{"compound": "SeMoO6", "space_group": "No. 65", "method": "PET-MAD-S 1.6 (machine-learned potential)", "average volume per atom [Å³ per atom]": 13}